{"compound": "Sr2ZnAsP", "space_group": "P21/m", "method": "r2SCAN+rVV10", "hole effective mass along b [m_e]": 0.11, "hole effective mass at 8 degrees from the crystallographic c direction [m_e]": 0.76, "effective mass of holes at 8° to the bc-plane normal [m_e]": 1.6}
{"compound": "Ca3O6Tl2", "space_group": "Pbam, No. 55", "method": "r²SCAN", "hole effective mass along b [m_e]": 0.80, "mh* along a [m_e]": 1.7, "hole effective mass along the c axis [m_e]": 2.8}
{"compound": "C7H11ClCuN2O", "space_group": "P-1, No. 2", "method": "r2SCAN+rVV10", "effective hole mass at 18 degrees from the direction perpendicular to the a–c plane [m_e]": 20}
{"compound": "AuFr5H4", "space_group": "Immm, No. 71", "method": "r2SCAN+rVV10", "mh* along a [m_e]": 0.61, "hole effective mass along b [m_e]": 0.76, "hole effective mass along the c axis [m_e]": 1.1}
{"compound": "C18H20N4O4", "space_group": "P1, No. 1", "method": "r2SCAN+rVV10", "mh* along a [m_e]": 5.7}
{"compound": "Br6KLi2Mn", "space_group": "P-1, No. 2", "method": "r2SCAN+U+rVV10", "effective hole mass at 20 degrees from the direction perpendicular to the a–c plane [m_e]": 3.0, "effective mass of holes at 17° to the a-axis [m_e]": 14}
{"compound": "F8HfLi2Pb", "space_group": "I-4, No. 82", "method": "r²SCAN", "hole effective mass in the ab plane [m_e]": 16, "hole effective mass along the c axis [m_e]": 3.9}
{"compound": "BaS6Te3", "space_group": "Cmc21, No. 36", "method": "r2SCAN+rVV10", "mh* along a [m_e]": 0.28, "hole effective mass along the c axis [m_e]": 0.62, "hole effective mass along b [m_e]": 4.1}
{"compound": "CaFeLaO6V", "space_group": "P1, No. 1", "method": "r2SCAN+U", "hole effective mass at 2° from [1−10] [m_e]": 8.9}
{"compound": "YAg2InO4", "space_group": "P-3m1", "method": "r²SCAN", "hole effective mass in the ab plane [m_e]": 1.4, "hole effective mass along the c axis [m_e]": 2.8}
{"compound": "Cm2Se2S", "space_group": "Cmcm, No. 63", "method": "r2SCAN+rVV10", "hole effective mass along the c axis [m_e]": 0.20, "hole effective mass along b [m_e]": 0.95, "mh* along a [m_e]": 1.0}
{"compound": "Cl14CsV", "space_group": "C2, No. 5", "method": "r2SCAN+rVV10", "hole effective mass at 22° from [101] [m_e]": 11}
{"compound": "Na3S8TeY3", "space_group": "R-3m, No. 166", "method": "r²SCAN", "hole effective mass in the ab plane [m_e]": 0.78, "hole effective mass along the c axis [m_e]": 4.2}
{"compound": "CrH2Li3O2", "space_group": "Cmmm, No. 65", "method": "r²SCAN", "hole effective mass along the c axis [m_e]": 2.0, "mh* along a [m_e]": 3.8}
{"compound": "B3O6Sc", "space_group": "C2, No. 5", "method": "r²SCAN", "hole effective mass along the c axis [m_e]": 1.5, "hole effective mass along b [m_e]": 3.2, "hole effective mass perpendicular to the bc plane [m_e]": 3.8}
{"compound": "C12H9FOS2", "space_group": "P21, No. 4", "method": "r2SCAN+rVV10", "hole effective mass along b [m_e]": 5.9, "effective mass of holes at 5° to the a-axis [m_e]": 13, "hole effective mass mh* at 5° from the (001) normal [m_e]": 30}
{"compound": "Ca2O6SbSc", "space_group": "P21/m, No. 11", "method": "r²SCAN", "hole effective mass along b [m_e]": 0.52, "hole effective mass mh* at 12° from the (001) normal [m_e]": 9.4, "effective mass of holes at 12° to the a-axis [m_e]": 40}
{"compound": "Ba(SeH)F", "space_group": "Amm2", "method": "r²SCAN", "hole effective mass along b [m_e]": 0.39, "hole effective mass along the c axis [m_e]": 2.3, "mh* along a [m_e]": 2.5}
{"compound": "H2I2Mn", "space_group": "C2/m, No. 12", "method": "r2SCAN+U+rVV10", "mh* along a [m_e]": 1.3, "hole effective mass along b [m_e]": 1.3}
{"compound": "NaO12V3Zr2", "space_group": "R-3c, No. 167", "method": "r²SCAN", "hole effective mass in the ab plane [m_e]": 1.9, "hole effective mass along the c axis [m_e]": 6.4}
{"compound": "C4H8Br2O2Zn", "space_group": "P21/c, No. 14", "method": "r2SCAN+rVV10", "hole effective mass along b [m_e]": 7.4, "effective mass of holes at 12° to the a-axis [m_e]": 18, "hole effective mass mh* at 12° from the (001) normal [m_e]": 33}
{"compound": "CeCu2GdO2S2", "space_group": "P4mm, No. 99", "method": "r²SCAN", "hole effective mass in the ab plane [m_e]": 16}
{"compound": "scheelite-type INaO4", "space_group": "I41/a, No. 88", "method": "r²SCAN", "hole effective mass in the ab plane [m_e]": 6.9, "hole effective mass along the c axis [m_e]": 20}
{"compound": "C24H28LiN8S4Sm", "space_group": "I-4", "method": "r2SCAN+rVV10", "hole effective mass in the ab plane [m_e]": 4.3}